DFT results

BO_ads → B_ads + O_ads on the (0001) surface of ruthenium by harmonic transition-state theory on optB88-vdW//rev-vdW-DF2 (remark: the same calculation in rev-vdW-DF2 missed its lab check on barriers) -> 200 °C forward rate constant, log10(k/s⁻¹) -8.3, 300 °C forward rate constant, log10(k/s⁻¹) -4.7, 400 °C forward rate constant, log10(k/s⁻¹) -2.2, log10 of the reverse rate constant in s⁻¹ at 300 °C, per site at unit coverages 0.0
cyclo[CCHCHCHCH]* → cyclo[CCCHCHCH]* + H* on the Al-terminated (100) surface of RuAl by harmonic transition-state theory on r2SCAN+rVV10//rev-vdW-DF2 (remark: the same calculation in rev-vdW-DF2 missed its lab check on barriers) -> 200 °C forward rate constant, log10(k/s⁻¹) -2.9, 300 °C forward rate constant, log10(k/s⁻¹) -0.2, 400 °C forward rate constant, log10(k/s⁻¹) 1.7, log10 of the reverse rate constant in s⁻¹ at 300 °C, per site at unit coverages -0.5
the reaction HCl* → Cl* + H* on Mo(110) precovered with 8.0 Cl per nm², 1.12 nm² cell by harmonic transition-state theory on rev-vdW-DF2 (remark: this method missed its lab check on clean surfaces' barriers; the layer rearranges into a higher form than its reference, and a lower one may exist; the saddle is mainly another motion than the bond's breaking) -> 200 °C forward rate constant, log10(k/s⁻¹) 7.5, 300 °C forward rate constant, log10(k/s⁻¹) 8.2, 400 °C forward rate constant, log10(k/s⁻¹) 8.7, log10 of the reverse rate constant in s⁻¹ at 300 °C, per site at unit coverages -1.6
the reaction CH3C(N)NH2* → CH3C(N)NH* + H* on Co(0001) by harmonic transition-state theory on r2SCAN+rVV10//rev-vdW-DF2 (remark: the same calculation in rev-vdW-DF2 missed its lab check on barriers) -> 200 °C forward rate constant, log10(k/s⁻¹) 2.8, 300 °C forward rate constant, log10(k/s⁻¹) 4.4, 400 °C forward rate constant, log10(k/s⁻¹) 5.6, log10 of the reverse rate constant in s⁻¹ at 300 °C, per site at unit coverages 1.6
CH<sub>2</sub>CH dissociation into CH<sub>2</sub> and CH on the Si-terminated (011) surface of MnP-type RhSi (lattice axes b < a < c) by harmonic transition-state theory on RPBE//rev-vdW-DF2 -> 200 °C forward rate constant, log10(k/s⁻¹) -8.1, 300 °C forward rate constant, log10(k/s⁻¹) -4.7, 400 °C forward rate constant, log10(k/s⁻¹) -2.3, log10 of the reverse rate constant in s⁻¹ at 300 °C, per site at unit coverages 6.1
loss of one H atom from adsorbed CH<sub>3</sub>C(O)CHCHCHCH to the Rh(211) surface, leaving CH<sub>3</sub>C(O)CHCHCHC* and H* by harmonic transition-state theory on r2SCAN+rVV10//rev-vdW-DF2 (remark: the same calculation in rev-vdW-DF2 missed its lab check on barriers; the slab's lower magnetic state isn't used) -> 200 °C forward rate constant, log10(k/s⁻¹) 12.7, 300 °C forward rate constant, log10(k/s⁻¹) 12.7, 400 °C forward rate constant, log10(k/s⁻¹) 12.8, log10 of the reverse rate constant in s⁻¹ at 300 °C, per site at unit coverages 5.6
CH<sub>3</sub>CH<sub>2</sub>C* → CH<sub>3</sub>CHC* + H* on the Mo/Si-terminated (110) surface of tetragonal MoSi<sub>2</sub> by harmonic transition-state theory on optB88-vdW//rev-vdW-DF2 (remark: the same calculation in rev-vdW-DF2 missed its lab check on barriers) -> 200 °C forward rate constant, log10(k/s⁻¹) 7.1, 300 °C forward rate constant, log10(k/s⁻¹) 8.0, 400 °C forward rate constant, log10(k/s⁻¹) 8.7, log10 of the reverse rate constant in s⁻¹ at 300 °C, per site at unit coverages 9.9
the reaction Al(N(CH3)2)(acac)* → Al(acac)* + N(CH3)2* on Al/Sc-terminated Al3Sc(111), acac: acetylacetonate by harmonic transition-state theory on r2SCAN+rVV10//rev-vdW-DF2 (remark: the same calculation in rev-vdW-DF2 missed its lab check on barriers) -> 200 °C forward rate constant, log10(k/s⁻¹) 1.7, 300 °C forward rate constant, log10(k/s⁻¹) 3.7, 400 °C forward rate constant, log10(k/s⁻¹) 5.0, log10 of the reverse rate constant in s⁻¹ at 300 °C, per site at unit coverages 7.9